At the r2SCAN+rVV10 level, a magnesium substitutional on nickel in O1-NiO2 (1 of 9 replaced) shows a total magnetic moment per cell of 2 Bohr magnetons and a maximum atom-resolved spin moment of 0.271 Bohr magnetons. At the r2SCAN+rVV10 level, a neutral Ir vacancy in LiTaIrAl [F-43m] (32-atom cell) (remark: doubtful: the moment doesn't fit the electron count, so bands are partly filled on this k-mesh) shows a total magnetic moment per cell of 0.882 Bohr magnetons and a maximum atom-resolved spin moment of 0.099 Bohr magnetons. According to DFT-r2SCAN, a tellurium substitutional on chlorine in AgLiCl2 [P-4m2] (1 of 16 replaced) has a total magnetic moment per cell of 1 Bohr magnetons and a maximum atom-resolved spin moment of 0.388 Bohr magnetons. At the DFT-PBEsol level, B substituting for Ge (site 2 of 8) in Ge8S3SeTe4 [P1] (1 in 16) (remark: doubtful: the moment doesn't fit the electron count, so bands are partly filled on this k-mesh) shows a total magnetic moment per cell of 0.889 Bohr magnetons and a maximum atom-resolved spin moment of 0.288 Bohr magnetons. At the r2SCAN+rVV10 level, Co substituting for Sn in cubic BaSnO3 [Pm-3m] (1 in 8) shows a total magnetic moment per cell of 5 Bohr magnetons and a maximum atom-resolved spin moment of 3.240 Bohr magnetons. At the DFT-PBEsol level, a neutral zinc-on-tellurium antisite defect (site 1 of 2) in ZnBeTe2 [Pmc21] (periodic cell with 32 atoms) shows a total magnetic moment per cell of 2 Bohr magnetons. According to AM05, a fluorine substitutional on oxygen (site 2 of 2) in AlCrIn2O6 [R3] (with 16.7% fluorine) (remark: doubtful: the moment doesn't fit the electron count, so bands are partly filled on this k-mesh) has a total magnetic moment per cell of 3.786 Bohr magnetons and a maximum atom-resolved spin moment of 3.387 Bohr magnetons. According to DFT-PBEsol, a tungsten substitutional on cadmium in wurtz-stannite CdCu2SiS4 (1 of 4 replaced) has a total magnetic moment per cell of 2 Bohr magnetons and a maximum atom-resolved spin moment of 0.827 Bohr magnetons.